* CuAuF5 in C2/c, Li substituting for Cu, 1 in 4: optB88-vdW (remark: doubtful: it includes the strain energy of another functional's geometry) substitution energy -2.70 eV